DFT results

Ni2Si [Pnma], dissolved Mg, rich limits from the elemental reference phases or the onset of spontaneous vacancy formation, neglecting secondary compound phases by RPBE on r2SCAN geometries (remark: not checked against measurements; the whole cell distorts, so it may depend on the cell's size; this route is in doubt) -> equilibrium activation energy of diffusion as an interstitial, from its most stable site (Ni-rich) 5.19 eV, equilibrium activation energy of diffusion as an interstitial, from its most stable site (Si-rich) 4.30 eV